## GaF3(01-12) (5-fold-coordinated site), reaction Ga* + 3 F* + 3 iPrOH(g) → Ga vacancy + Ga(OiPr)3(g) + 3 HF(g) at a top Ga atom (originally bonded to 5 F), 2.01 nm² cell
ωB97M-V//r2SCAN+rVV10 results
remark: r2SCAN+rVV10 missed its lab check on which materials etch
overall reaction energy per atom removed: 5.20 eV

## β-PbF2(111), reaction Pb* + 2 F* + 2 SiI4(g) → Pb vacancy + PbI2(g) + 2 SiFI3(g) at a top Pb atom (originally bonded to 7 F), 1.35 nm² cell
r2SCAN+rVV10 results
remark: this method missed its lab check on which materials etch; may include a rearrangement of the surface; the vacancy's form may be peculiar to r2SCAN+rVV10
overall reaction energy per atom removed: 0.29 eV

## CoCl2(10-14) with one added CoCl2 unit, reaction Co* + 2 Cl* + 2 CH3CN(g) → CoCl2(CH3CN)2(g) at the added Co atom (originally bonded to 4 Cl), 1.49 nm² cell
r2SCAN+rVV10 results
remark: not checked against measurements
overall reaction energy per atom removed: -0.56 eV

## (111) CaF2, reaction Ca* + 2 F* + 2 pyridine(g) → Ca vacancy + CaF2(py)2(g) (py = pyridine) at a top Ca atom (originally bonded to 7 F), 1.52 nm² cell
rev-vdW-DF2//r2SCAN+rVV10 results
remark: not checked against measurements
overall reaction energy per atom removed: 4.00 eV

## (11-20) surface of α-AlF3, reaction Al* + 3 F* + TMEDA(g) → Al vacancy + AlF3(TMEDA)(g) (TMEDA = tetramethylethylenediamine) at a top Al atom (originally bonded to 5 F), 1.39 nm² cell
r2SCAN+rVV10 results
remark: not checked against measurements
overall reaction energy per atom removed: 1.97 eV

## ZrF4 (β polymorph), (100) surface, reaction Zr* + 4 F* + DME(g) → Zr vacancy + ZrF4(DME)(g) (DME = 1,2-dimethoxyethane) at a top Zr atom (originally bonded to 6 F), 1.54 nm² cell
ωB97M-V//r2SCAN+rVV10 results
remark: not checked against measurements
overall reaction energy per atom removed: 2.05 eV

## bulk crystalline TiO2 in I41/amd, etch reaction TiO2(s) + 4 CF3COOH(g) → Ti(CF3COO)4(g) + 2 H2O(g)
rev-vdW-DF2//r2SCAN+rVV10 results
remark: only r2SCAN+rVV10 has a lab check's verdict; the last uptake includes an O atom's return to its site
overall reaction energy per atom removed: 0.80 eV

## α-PdCl2(110), reaction Pd* + 2 Cl* + 2 H(Me2amd)(g) → Pd vacancy + Pd(Me2amd)2(g) + 2 HCl(g) (Me2amd = N,N'-dimethylacetamidinate) at a top Pd atom (originally bonded to 4 Cl), 1.55 nm² cell
HSE06-D3(BJ)//r2SCAN+rVV10 results
remark: r2SCAN+rVV10 missed its lab check on which materials etch
overall reaction energy per atom removed: 4.81 eV

## Ni(111) with a single adatom, reaction Ni* + 2 HCOOH(g) → Ni(HCOO)2(g) + H2(g) at the added Ni atom (originally bonded to 3 Ni), 1.30 nm² cell
RPBE//r2SCAN+rVV10 results
remark: not checked against measurements; another spin state is close in energy
overall reaction energy per atom removed: 0.74 eV

## bulk crystalline CuBr in F-43m, etch reaction CuBr(s) + HCl(g) → CuCl(g) + HBr(g)
r2SCAN+rVV10 results
overall reaction energy per atom removed: 2.87 eV

## fluorinated monoclinic ZrO2(-111) surface at a F coverage of 18.0 nm⁻², reaction Zr* + 4 F* + 4 Hacac(g) → Zr vacancy + Zr(acac)4(g) + 4 HF(g) at a top Zr atom (originally bonded to 6 F; already out on the surface, 6.4 Å from its lattice site), in a rebuilt form of the surface, 1.33 nm² cell
RPBE//r2SCAN+rVV10 results
remark: r2SCAN+rVV10 missed its lab check on which materials etch; the surface has many rebuilt forms, and lower ones may exist; the surface is metastable, as it has a lower form
overall reaction energy per atom removed: 2.88 eV

## bulk SrF2 in Fm-3m, etch reaction SrF2(s) + Hdmae(g) → SrF(dmae)(g) + HF(g) (dmae = 2-dimethylaminoethoxide)
r2SCAN+rVV10 results
overall reaction energy per atom removed: 4.91 eV

## bulk crystalline CrF3 in R-3c, etch reaction CrF3(s) + 3 HCl(g) → CrCl3(g) + 3 HF(g)
ωB97M-V//r2SCAN+rVV10 results
remark: only r2SCAN+rVV10 has a lab check's verdict
overall reaction energy per atom removed: 3.47 eV

## (111) CdF2, reaction Cd* + 2 F* + TMEDA(g) → Cd vacancy + CdF2(TMEDA)(g) (TMEDA = tetramethylethylenediamine) at a top Cd atom (originally bonded to 7 F), 1.50 nm² cell
HSE06-D3(BJ)//r2SCAN+rVV10 results
remark: not checked against measurements
overall reaction energy per atom removed: 2.70 eV